Calculated properties

We ran r²SCAN on ZnGa4As4S [R3m] and found that its crystallographic density Dx is 5.05 g/cm^3, its formation energy ΔEcp relative to the most competing phases is 23 meV atom⁻¹ and its cohesive energy Ec is 3.25 eV atom⁻¹. We ran r²SCAN on SrCaSi [Pnma] and found that its crystallographic density Dx is 2.85 g/cm^3, its formation energy ΔEcp relative to the most competing phases is -19 meV atom⁻¹ and its cohesive energy Ec is 3.40 eV atom⁻¹. We ran r²SCAN on Pt6ZnIn [Fm-3m] and found that its crystallographic density Dx is 18.08 g/cm^3, its formation energy ΔEcp relative to the most competing phases is 19 meV atom⁻¹, its cohesive energy Ec is 5.12 eV atom⁻¹ and its density of states at the Fermi energy is 0.80 per eV per atom. We ran r²SCAN on HfGe [Fm-3m] and found that its crystallographic density Dx is 10.49 g/cm^3, its cohesive energy Ec is 5.81 eV atom⁻¹ and its density of states at the Fermi energy is 0.209 per eV per atom.